Computed values

compound; space group; system; method; remark; result; expt.
orthorhombic strontium hexafluorozirconate (SrZrF6); Cmme; Li atom occupying a Sr lattice site; r2SCAN with HSE06 band edges; -; "(0/1+) CTL above the VBM 0.79 eV; (0/1+) CTL below the CBM 7.93 eV; (1-/0) CTL above the VBM 0.98 eV; (1-/0) CTL below the CBM 7.74 eV"; -
rhombohedral Sr6CaHf(BO3)6; R-3; Al atom occupying a Hf lattice site; r2SCAN with HSE06 band edges; further charges may be stable; "number of singly occupied orbitals in the 0 charge state 1; number of singly occupied orbitals in the -1 charge state 0.00"; -
cubic CaBe13; Fm-3c; (100) facet, a half-occupied layer of Ca termination above 2 Be; DFT-r2SCAN; -; displacement of surface calcium atoms away from the middle of the slab 0.01 angstrom; -
gallium nitride (GaN); -; La atom occupying a Ga lattice site; DD-RSH-CAM; -; "no-phonon line energy for electron trapping by the defect in charge state +1 3.03 eV; relaxation energy for electron capture in charge state +1 0.69 eV; mean phonon energy of the q → q − 1 electron-capture transition with q = +1 54 meV; S (Huang–Rhys, lower bound) for e⁻ capture at q = +1 12.6; classical NMP barrier (e⁻ capture, initial charge state +1) 2.00 eV; free-to-bound emission peak (radiative electron capture, initial q = +1) 2.35 eV"; -
monoclinic Sr4O(SeO3)Se2; Pm; N atom occupying an O lattice site, 2c site (0.18, 0.14, 0.36); r2SCAN with HSE06 band edges; further charges may be stable; "no-phonon line energy for electron trapping by the defect in charge state 0 2.55 eV; relaxation energy for electron capture in charge state 0 0.78 eV; mean phonon energy of the q → q − 1 electron-capture transition with q = 0 30 meV; S (Huang–Rhys, lower bound) for e⁻ capture at q = 0 25.5; classical NMP barrier (e⁻ capture, initial charge state 0) 1.01 eV; free-to-bound emission peak (radiative electron capture, initial q = 0) 1.77 eV"; -
beta-nickel monoaluminide; -; cobalt dissolved at low concentration; DFT-r2SCAN; "it replaces Ni; with a chemical potential of -0.83 eV for the replaced atom"; enthalpy of dissolution of the solute from its elemental form -0.44 eV; -
Zr0.75Sn0.25O2; P21/c; random mixed crystal; DFT-r2SCAN; -; volume 12 A^3/atom; -
triclinic sodium orthogermanate (Na4GeO4); P-1; Ni atom occupying a Ge lattice site; DFT-HSE06; -; "(0/1+) CTL above the VBM 0.61 eV; (0/1+) CTL below the CBM 4.04 eV; (1-/0) CTL above the VBM 2.19 eV; (1-/0) CTL below the CBM 2.47 eV"; -
cubic Rh2As; Fm-3m; neutral Rh monovacancy, Rh-rich regime; DFT-r2SCAN; -; "formation energy before geometry optimization 1.31 eV; Δμ_tot 0.0 μB"; -
monoclinic Sr2TmTaO6; P21/c; (010) facet, O termination above O and SrO; DFT-r2SCAN; -; surface energy γ 1.4 J/m²; -
cubic Ti3AlN; Pm-3m; nickel dissolved at low concentration; DFT-r2SCAN; "it replaces Al; with a chemical potential of -0.78 eV for the replaced atom"; enthalpy of dissolution of the solute from its elemental form -0.58 eV; -
triclinic YbS2; P-1; (120) facet, 2 S termination above 5 S; DFT-r2SCAN; -; direction-averaged surface stress (tensile positive) 1.4 N/m; -
M-terbium tantalate; -; N atom occupying an O lattice site, 8f site at (0.24, 0.47, 0.21); r2SCAN with HSE06 band edges; 4f levels left out; "(2+/3+) CTL above the VBM 0.93 eV; (2+/3+) CTL below the CBM 4.78 eV; (1-/0) CTL above the VBM 1.90 eV; (1-/0) CTL below the CBM 3.81 eV"; -
tetragonal AgCuCdGeSe4; I-4; Cr atom occupying a Cu lattice site, at the allowed chemical potentials that minimize its formation energy; r2SCAN+rVV10 with HSE06 band edges; further charges may be stable; "formation energy at the VBM for charge state +3 1.80 eV; formation energy at the VBM for charge state +1 0.82 eV; formation energy at the VBM for charge state 0 1.58 eV; formation energy at the VBM for charge state -1 3.31 eV"; -
α-manganese molybdate; C2/m; (001) facet, O termination above Mo, from the bulk band edges; r2SCAN+U; -; ionization energy 7.0 eV; -
C-type scandium oxide; -; H–F defect pair (H(i)–F(O)); PBE0; -; "binding energy for F(O)[1+] + H(i)[1+] -> (F(O)-H(i))[2+] (positive = bound) -0.17 eV; binding energy for F(O)[1+] + H(i)[1-] -> (F(O)-H(i))[0] (positive = bound) 0.43 eV; binding energy for F(O)[0] + H(i)[1-] -> (F(O)-H(i))[1-] (positive = bound) 0.18 eV; binding energy for F(O)[1-] + H(i)[1-] -> (F(O)-H(i))[2-] (positive = bound) -0.04 eV"; -
rhombohedral ZrNb3O6; R-3; (21-34) facet, Zr0.5Nb0.5O2 (out of ZrNb3O6) termination above Zr0.5Nb2.5O4 (out of ZrNb3O6) and ZrNb3O6, from the bulk band edges; DFT-HSE06; -; electron affinity 1.9 eV; -
huntite-type terbium iron borate; -; (11-23) facet, O (out of BO) termination above a half-occupied layer of B, Tb, O (out of 3 O), O, O, a half-occupied layer of Fe, BO, 2 O, a half-occupied layer of O and Fe, from the bulk band edges; DFT-HSE06; 4f levels left out; electron affinity 4.1 eV; -
Ag6SbF12; R-3; (10-11) surface, ending in F over F; DFT-r2SCAN; -; work function φ 7.3 eV; -
Ca4GeN4; P21/c; Ge on N's site, site 4e at 0.4 0.52 0.61; DD-RSH-CAM; further charges may be stable; "(2+/3+) CTL above the VBM 0.44 eV; (2+/3+) CTL below the CBM 2.46 eV; (1+/2+) CTL above the VBM 0.95 eV; (1+/2+) CTL below the CBM 1.95 eV; (0/1+) CTL above the VBM 1.53 eV; (0/1+) CTL below the CBM 1.37 eV"; -
monoclinic zirconia; -; vacancy–Nb defect pair (V(Zr)–Nb(Zr)); DFT-r2SCAN; the host may rearrange around Nb_Zr–v_Zr(0); (3-/0) CTL above the VBM 1.04 eV; -
orthorhombic SrPdGa3; Cmcm; (001) facet, SrPdGa termination above 2 Ga and, on the other side, 2 Ga termination above SrPdGa; DFT-r2SCAN; -; "mean E_surf 1.07 J/m²; isotropic part of the mean tensile surface stress 0.3 N/m"; -
trigonal SrCu2GeS4; P3221; H interstitial; DFT-HSE06; -; "(1-/1+) CTL above the VBM 0.93 eV; (1-/1+) CTL below the CBM 1.46 eV"; -
monoclinic BiTeO4; C2; -; r2SCAN with HSE06 band edges; -; "Fermi-level limit for hole doping measured upward from the top of the valence band 1.62 eV; n-type Fermi-level limit below the conduction band edge 1.50 eV"; -
tetragonal Y2RuAu; P4/mmm; neutral Y monovacancy, Y-rich regime; DFT-r2SCAN; -; "formation energy before geometry optimization 3.67 eV; Δμ_tot 0.0 μB"; -
monoclinic CuAlTeS; Cc; Ni atom occupying a Cu lattice site; r2SCAN with HSE06 band edges; -; "(0/1+) CTL above the VBM 0.62 eV; (0/1+) CTL below the CBM 1.86 eV; (1-/0) CTL above the VBM 1.72 eV; (1-/0) CTL below the CBM 0.76 eV"; -
rock-salt cadmium oxide; -; neutral Cd monovacancy, Cd-rich regime; DFT-r2SCAN; -; formation energy before geometry optimization 5.42 eV; -
orthorhombic MgHf2O5; Cmcm; Hf monovacancy, at the allowed chemical potentials that minimize its formation energy; r2SCAN with HSE06 band edges; -; "formation energy at the VBM for charge state +4 4.96 eV; formation energy at the VBM for charge state +2 4.78 eV; formation energy at the VBM for charge state +1 5.66 eV; formation energy at the VBM for charge state 0 6.94 eV; formation energy at the VBM for charge state -1 8.48 eV; formation energy at the VBM for charge state -3 13.15 eV"; -
orthorhombic Ag2SnTe3; Cmc21; (110) facet, AgSnTe2 termination above Ag2Te2, from the bulk band edges; r2SCAN+rVV10; -; electron affinity 4.8 eV; -
10H-zinc sulfide; P63mc; (21-30) facet, ZnS (out of Zn3S3) termination above a half-occupied layer of Zn4S4, Zn2S2 (out of Zn3S3) and Zn3S3, from the bulk band edges; DFT-r2SCAN; -; electron affinity 3.6 eV; ZnS (phase not stated): electron affinity 3.8 eV
Y2MgSe4 spinel; -; (100) facet, a half-occupied layer of Mg termination above Y2Se4; r2SCAN+rVV10; -; "mean E_surf 0.63 J/m²; isotropic part of the mean tensile surface stress 1.3 N/m"; -
Th2Zn17-type Y2Co17; -; (11-20) facet, a half-occupied layer of Co termination above Y2Co5; DFT-r2SCAN; -; work function φ 3.8 eV; -